Calculations on the (010) surface of TiWB2 in Pmc21 (4.5 Å film) with HISS (remark: doubtful: it includes the strain energy of another functional's geometry) yield a surface formation energy of 4.43 J/m².

Calculations on the (100) surface of CrCu8 in I4/mmm (7.6 Å film) with PET-OMat-S (machine-learned potential) yield a surface formation energy of 1.67 J/m².

Calculations on a (010)-oriented orthorhombic Ti6RuCu5 surface in Cmm2 (6.5 Å film) with PET-MAD-S 1.6 (machine-learned potential) yield a surface formation energy of 1.93 J/m².

With DFT-r2SCAN, we obtain for a (100)-oriented orthorhombic CaHOF surface in Pmn2_1 (8.8 Å film) a surface formation energy of 0.89 J/m².